First-principles data

Within PET-OMat-S (machine-learned potential), TaCu3S2Te2 (Cmm2) is found to have a wavenumber of the lowest-lying optical phonon at the Brillouin zone centre (negative if imaginary) of 68.32 cm⁻¹. ZnBeTe2 (P-4m2) (uniaxially strained by +0.75% along [001]) was studied in PBEsol, where its wavenumber of the lowest-lying optical phonon at the Brillouin zone centre (negative if imaginary) equals 71.71 cm⁻¹, its average electronic part of the relative permittivity equals 8.318 and its zero-frequency electronic refractive index (directional average) equals 2.884. NbTiGe (I4/mmm) (lattice parameters set to TiVGe values) was studied in r2SCAN, where its wavenumber of the lowest-lying optical phonon at the Brillouin zone centre (negative if imaginary) equals 127.7 cm⁻¹. VFe2Ni (R-3m) was studied in MACE-MPA-0 (machine-learned potential), where its wavenumber of the lowest-lying optical phonon at the Brillouin zone centre (negative if imaginary) equals -28.53 cm⁻¹.